Calculated properties

crystal, system, method, remark, core-level In 3d binding-energy shift (relative to its element's mean in the defect-free film) [eV]
amorphous indium-gallium oxide (2:1 In:Ga), "In atom (with a share of the trapped electrons; neighbours O at 2.09, 2.14, 2.22 and 2.40 Å; nearest metal In at 2.76 Å; 2.55 Å from the defect) at interstitial H (charge -1; as a hydroxyl; nearest metals Ga at 2.5 Å, In at 2.5 Å, In at 2.9 Å, In at 2.9 Å and Ga at 2.9 Å)", HSE06 ΔSCF on r2SCAN geometries, "not checked against measurements; a learned potential made the glass; metals trap two of the electrons, and in HSE06 such forms are almost never as stable as charge +1; includes a lasting rearrangement of the glass; without the cell's charged background, about 0.2 eV higher per unit of positive charge", -0.11